DFT-r2SCAN gives SnCd$_3$SeTe$_3$ (space group No. 160) a mean atomic volume of 34.3 Å³ per atom.